First-principles data

[r2SCAN+U] Fe2 Ge3 O8 (P43212, tetragonal), (100) surface, on: cation (remark: with the H2O split): adsorption energy of H2O on a metal or metalloid ion = -1.42 eV
[r2SCAN+U] TiV2O4 (Fd-3m), (310) surface (remark: with the H2O split): adsorption energy of H2O on a metal or metalloid ion = -2.77 eV, adsorption energy of CO on a metal or metalloid ion less that of H2O = 0.83 eV
[r2SCAN+U] Ca2 O8 V3 (C2/m, monoclinic), (31-1) surface: adsorption energy of H2O on a metal or metalloid ion = -0.93 eV, adsorption energy of CO on a metal or metalloid ion = -0.28 eV, adsorption energy of CO on a metal or metalloid ion less that of H2O = 0.65 eV
[r2SCAN] O12 W1 Y6 (R-3, rhombohedral), (0001) surface (remark: with the H2O split): adsorption energy of H2O on a metal or metalloid ion = -1.40 eV, adsorption energy of H2O on a metal or metalloid ion less that of NH3 = -0.64 eV
[r2SCAN+U] molybdenum(III) oxide (R-3c, rhombohedral), (0001) surface: adsorption energy of H2O on a metal or metalloid ion = -0.89 eV, adsorption energy of NH3 on a metal or metalloid ion = -0.98 eV, adsorption energy of H2O on a metal or metalloid ion less that of NH3 = 0.09 eV
[r2SCAN+U] pseudobrookite-type iron dititanate, (023) surface, on: cation: adsorption energy of H2O on a metal or metalloid ion = -0.78 eV, adsorption energy of NH3 on a metal or metalloid ion = -0.99 eV, adsorption energy of H2O on a metal or metalloid ion less that of NH3 = 0.21 eV
[r2SCAN] gallium tantalate (C2/m, monoclinic), (001) surface: adsorption energy of H2O on a metal or metalloid ion = -1.04 eV, adsorption energy of NH3 on a metal or metalloid ion = -1.08 eV, adsorption energy of H2O on a metal or metalloid ion less that of NH3 = 0.04 eV
[r2SCAN] Mg1 O10 P2 Rb2 W1 (P1, triclinic), (001) surface, on: cation (remark: with the H2O split): adsorption energy of H2O on a metal or metalloid ion = -1.61 eV, adsorption energy of H2O on a metal or metalloid ion less that of NH3 = -0.28 eV
[r2SCAN] Gd2TeO6 (P212121), (120) surface: adsorption energy of H2O on a metal or metalloid ion = -1.59 eV, adsorption energy of NH3 on a metal or metalloid ion = -1.47 eV, adsorption energy of H2O on a metal or metalloid ion less that of NH3 = -0.13 eV
[r2SCAN+U with 3 eV on V] HfV2O6 (C2/m), (001) surface, on: cation, u: V 3 (remark: with the H2O split): adsorption energy of H2O on a metal or metalloid ion = -0.82 eV, adsorption energy of H2O on a metal or metalloid ion less that of NH3 = 0.10 eV
[r2SCAN+U] KVSi2O6 (C2/c), (110) surface, on: cation: adsorption energy of H2O on a metal or metalloid ion = -0.86 eV, adsorption energy of NH3 on a metal or metalloid ion = -1.04 eV, adsorption energy of H2O on a metal or metalloid ion less that of NH3 = 0.18 eV
[r2SCAN+U] Mg1 O10 Ti5 (P21, monoclinic), (001) surface: adsorption energy of H2O on a metal or metalloid ion = -0.93 eV, adsorption energy of NH3 on a metal or metalloid ion = -1.11 eV, adsorption energy of H2O on a metal or metalloid ion less that of NH3 = 0.17 eV
[r2SCAN+U] Li1 Nb1 Ni1 O4 (P4322, tetragonal), (100) surface, on: cation (remark: with the H2O split): adsorption energy of H2O on a metal or metalloid ion = -1.23 eV, adsorption energy of CO on a metal or metalloid ion less that of H2O = 0.68 eV
[r2SCAN] Ca1 O4 Sr3 (Pm-3m, cubic), (100) surface (remark: with the H2O split): adsorption energy of H2O on a metal or metalloid ion = -1.43 eV
[r2SCAN+U] Ge2 O7 V2 (C2/c, monoclinic), (11-1) surface: adsorption energy of H2O on a metal or metalloid ion = -1.09 eV, adsorption energy of CO on a metal or metalloid ion = -0.50 eV, adsorption energy of CO on a metal or metalloid ion less that of H2O = 0.60 eV
[r2SCAN+U] O11 Sr1 V6 (Ama2, orthorhombic), (010) surface: adsorption energy of H2O on a metal or metalloid ion = -1.31 eV, adsorption energy of CO on a metal or metalloid ion = -0.87 eV, adsorption energy of CO on a metal or metalloid ion less that of H2O = 0.43 eV
[r2SCAN+U] O9 Sc4 V2 (P-3c1, trigonal), (01-12) surface (remark: with the H2O split): adsorption energy of H2O on a metal or metalloid ion = -1.48 eV, adsorption energy of CO on a metal or metalloid ion less that of H2O = 0.60 eV
[r2SCAN] nickel arsenate (Cmce, orthorhombic), (130) surface: adsorption energy of H2O on a metal or metalloid ion = -1.48 eV, adsorption energy of CO on a metal or metalloid ion = -0.99 eV, adsorption energy of CO on a metal or metalloid ion less that of H2O = 0.49 eV
[r2SCAN] Ca1 Hf1 O6 Te1 (P312, trigonal), (0001) surface, on: cation: adsorption energy of H2O on a metal or metalloid ion = -1.17 eV, adsorption energy of NH3 on a metal or metalloid ion = -1.09 eV, adsorption energy of H2O on a metal or metalloid ion less that of NH3 = -0.08 eV
[r2SCAN+U] Mn1 O6 Ti2 Zn1 (R3, rhombohedral), (0001) surface: adsorption energy of H2O on a metal or metalloid ion = -0.88 eV, adsorption energy of CO on a metal or metalloid ion = -0.45 eV, adsorption energy of CO on a metal or metalloid ion less that of H2O = 0.43 eV